{"compound": "Bi4Hf4LiRe16Ta14", "space_group": "#8", "method": "r²SCAN", "mean atomic volume [Å3/atom]": 18.4}